SrMg2Sn2 [I4/mmm] was studied in vdW-DF-cx, where its elastic stiffness constant C33 equals 75.35 GPa, its elastic stiffness constant C44 equals 13.01 GPa, its Poisson's ratio (Voigt–Reuss–Hill average) equals 0.315, its polycrystalline longitudinal sound velocity equals 3.864 km s⁻¹, its polycrystalline transverse sound velocity equals 2.008 km s⁻¹ and its elastic Debye temperature θ_D equals 219.9 K. Within MACE-MPA-0 (machine-learned potential), Zn6S5O [Pm] is found to have a volume of 18.7 A^3/atom.